Calculated properties

Au2Ag (I4/mmm) by BEEF-vdW => cell volume per atom 18.6 Å^3/atom
Ca2AlGeAs (P-1), Pb on the As site, 1 in 6 by r²SCAN => unit cell dimension a 4.248 Å, b-axis lattice constant 6.664 Å, lattice constant c 8.869 Å, d_avg (doped site to nearest atom) 2.763 Å, relative variation of the volume per atom 1.932 %